First-principles data

CuAu3Mg4 [R-3m] | MACE-MPA-0 (machine-learned potential) | Hill shear modulus 27.82 GPa | aggregate Young's modulus Y (VRH) 73.98 GPa | elastic stiffness coefficient c11 125.6 GPa | elastic stiffness coefficient c12 53.23 GPa | elastic stiffness coefficient c13 40.29 GPa | elastic stiffness coefficient c33 131.8 GPa
AlGaBAs3 [Imm2], (100)-oriented surface, film thickness 5.6 Å | LDA (remark: doubtful: it includes the strain energy of another functional's geometry) | surface energy σ 0.94 J/m2
VCu2 [P6/mmm], (10-10) surface, 7.2 Å film | r²SCAN+rVV10 | density of electronic states g(E) within roughly 0.2 eV on either side of the Fermi level 0.926 states/eV per atom
InNiLa [P31m], Cd_In center, on 1 of 9 sublattice sites | r²SCAN | density of electronic states g(E) within roughly 0.4 eV on either side of the Fermi level 0.693 states/eV per atom
YPt2Cu2 [I4/mmm], (100) surface, 5.6 Å film | r²SCAN | average nearest-neighbor distance ⟨dNN⟩ 2.562 angstrom | vertical distance between the film's topmost and bottommost nuclei 3.845 angstrom | shortest nearest-neighbor distance 2.467 angstrom
Os2LaB2 [Fddd], P_B center, on 1 of 12 sublattice sites | HSE12s | density of electronic states g(E) within roughly 0.4 eV on either side of the Fermi level 0.253 states/eV per atom
BiSbSe3 [Pmn2_1] | r²SCAN+D3(BJ) | theoretical widest DOS gap near the Fermi level EF 0.992 eV | theoretical energy gap between occupied and unoccupied states 0.992 eV
Bi3In4Au4Sb [Cm], neutral In_Au center (next to 5 In and 3 Sb), supercell size: 36 atoms | HSE | density of electronic states g(E) within roughly 0.4 eV on either side of the Fermi level 0.347 states/eV per atom